Simulation summary

Calculations on phosphorus incorporated on the oxygen sublattice in MgO (charge 0, spin 1/2, about D3d symmetry, nucleus: Mg with 5 O at 1.95 to 2.18 Å and 1 P at 2.31 Å, 2.31 Å from the atom with the most spin, mean of 6 alike) with HSE06 (remark: the isotropic part lacks core polarization) yield an isotropic ²⁵Mg hyperfine coupling a of -4.09 MHz and an axial ²⁵Mg hyperfine coupling b (A∥ = a + 2b) of -0.96 MHz.